First-principles data

Q: What does DLPNO-CCSD(T)/CBS//B3LYP-D4 plus ωB97M-V/SMD solvation give for the aqueous reaction Si(CH3)3(OSiF3) + HF → Si(OH)(CH3)3 + SiF4 (undissociated molecules at 1 mol/L in pure water, no explicit solvent) (remark: checked against only a few measurements; the continuum hydrates HF too weakly)?
A: The ΔG of reaction (25 °C) is -1.7 kJ/mol.

Task: estimate the PBE0-D3(BJ)/SMD//B3LYP-D4 result for the aqueous reaction H3PO4 + Sn(OH)2(CH3)(OSn(OH)2(CH3)) → Sn(OH)3(CH3) + Sn(OH)2(CH3)(OP(O)(OH)2) (undissociated molecules at 1 mol/L in pure water, no explicit solvent) (remark: checked against only a few measurements).
Answer: ΔG of reaction (25 °C) -31.0 kJ/mol

Q: What does PBE0-D3(BJ)/SMD//B3LYP-D4 give for the aqueous reaction H2O + SiCl(OH)2(NHSiH3) → SiH3(NH2) + SiCl(OH)3 (undissociated molecules at 1 mol/L in pure water, no explicit solvent) (remark: checked against only a few measurements)?
A: The ΔG of reaction (25 °C) is -31.5 kJ/mol.

Q: What does PBE0-D3(BJ)/SMD//B3LYP-D4 give for the reaction Si(OH)2(CH3)(OSiH3) + H2O2 → Si(OH)2(CH3)(OOH) + SiH3(OH) in aqueous solution (undissociated solutes at 1 mol L⁻¹ in pure water, no explicit solvent molecules) (remark: checked against only a few measurements)?
A: The ΔG of reaction (25 °C) is 27.2 kJ/mol.

Task: estimate the DLPNO-CCSD(T)/CBS//B3LYP-D4 plus ωB97M-V/SMD solvation result for the transformation of SiF3(N(SiH3)2) into SiF4 and SiH3(NHSiH3) by reaction with HF under aqueous conditions (undissociated solutes at 1 mol L⁻¹ in pure water, no explicit solvent molecules) (remark: checked against only a few measurements; the continuum hydrates HF too weakly).
Answer: ΔG of reaction (25 °C) -53.4 kJ/mol

Q: What does r2SCAN-D4/SMD//B3LYP-D4 give for the aqueous reaction H2O + H16Si10 (SMILES [SiH2]1[SiH]2[SiH2][SiH]3[SiH2][SiH]1[SiH2][SiH]([SiH2]2)[SiH2]3) → H16OSi10 (SMILES O[Si]12[SiH2][SiH]3[SiH2][SiH]([SiH2][SiH]([SiH2]3)[SiH2]1)[SiH2]2) + H2 (undissociated solutes at 1 mol L⁻¹ in pure water, no explicit solvent molecules) (remark: checked against only a few measurements)?
A: The ΔG of reaction (25 °C) is -42.5 kJ/mol.

Q: What does PBE0-D3(BJ)/SMD//B3LYP-D4 give for the reaction H2O + SiH3(GeH3) → SiH2(OH)(GeH3) + H2 in aqueous solution (undissociated solutes at 1 mol L⁻¹ in pure water, no explicit solvent molecules) (remark: checked against only a few measurements)?
A: The ΔG of reaction (25 °C) is -42.6 kJ/mol.

Task: estimate the ωB97M-V/C-PCM//B3LYP-D4 result for the aqueous reaction H3PO4 + Si(OH)2(NHSiH3)(OP(O)(OH)2) → SiH3(NH2) + Si(OH)2(OP(O)(OH)2)2 (undissociated solutes at 1 mol L⁻¹ in pure water, no explicit solvent molecules) (remark: checked against only a few measurements).
Answer: ΔG of reaction (25 °C) -52.1 kJ/mol

Task: estimate the ωB97M-V/C-PCM//B3LYP-D4 result for the aqueous reaction HF + SiH2(OH)(SiH2PH2) → SiH2F(OH) + SiH3(PH2) (undissociated molecules at 1 mol/L in pure water, no explicit solvent) (remark: checked against only a few measurements).
Answer: ΔG of reaction (25 °C) -152.2 kJ/mol

Task: estimate the DLPNO-CCSD(T)/CBS//B3LYP-D4 plus ωB97M-V/SMD solvation result for the reaction H2O2 + SiH(OH)2(SiH3) → H2O + SiH(OH)2(OSiH3) in aqueous solution (undissociated solutes at 1 mol L⁻¹ in pure water, no explicit solvent molecules) (remark: checked against only a few measurements).
Answer: ΔG of reaction (25 °C) -559.4 kJ/mol

Q: What does DLPNO-CCSD(T)/CBS//B3LYP-D4 plus ωB97M-V/SMD solvation give for the aqueous reaction Si(NH2)3(NHSi(NH2)3) + H3PO4 → Si(NH2)4 + Si(NH2)3(OP(O)(OH)2) (undissociated solutes at 1 mol L⁻¹ in pure water, no explicit solvent molecules) (remark: checked against only a few measurements)?
A: The ΔG of reaction (25 °C) is -77.9 kJ/mol.

Q: What does ωB97M-V/C-PCM//B3LYP-D4 give for the aqueous reaction H2O + H6O5Si3 (SMILES O[Si]1(O)O[SiH2]O[SiH2]O1) → Si(OH)3(OSiH2OSiH2OH) (undissociated solutes at 1 mol L⁻¹ in pure water, no explicit solvent molecules) (remark: checked against only a few measurements)?
A: The ΔG of reaction (25 °C) is 12.3 kJ/mol.

Q: What does r2SCAN-D4/SMD//B3LYP-D4 give for the reaction HF + GeF2(SiH3)2 → GeF3(SiH3) + SiH4 in aqueous solution (undissociated solutes at 1 mol L⁻¹ in pure water, no explicit solvent molecules) (remark: checked against only a few measurements; the continuum hydrates HF too weakly)?
A: The ΔG of reaction (25 °C) is -57.0 kJ/mol.

Q: What does LC-ωPBE-D3(BJ)/SMD//B3LYP-D4 give for the reaction Si(CH3)(NH2)2(NHSiH3) + HF → SiF(CH3)(NH2)2 + SiH3(NH2) in aqueous solution (undissociated solutes at 1 mol L⁻¹ in pure water, no explicit solvent molecules) (remark: checked against only a few measurements; the continuum hydrates HF too weakly)?
A: The ΔG of reaction (25 °C) is -82.3 kJ/mol.

Q: What does ωB97M-V/C-PCM//B3LYP-D4 give for the reaction H2O + Ge(SiH3)3(OSiH3) → Ge(OH)(SiH3)2(OSiH3) + SiH4 in aqueous solution (undissociated solutes at 1 mol L⁻¹ in pure water, no explicit solvent molecules) (remark: checked against only a few measurements)?
A: The ΔG of reaction (25 °C) is -26.1 kJ/mol.

Q: What does r2SCAN-D4/SMD//B3LYP-D4 give for the aqueous reaction Si(CH3)2(OSiH3)2 + HF → SiF(CH3)2(OSiH3) + SiH3(OH) (undissociated molecules at 1 mol/L in pure water, no explicit solvent) (remark: checked against only a few measurements; the continuum hydrates HF too weakly)?
A: The ΔG of reaction (25 °C) is -35.9 kJ/mol.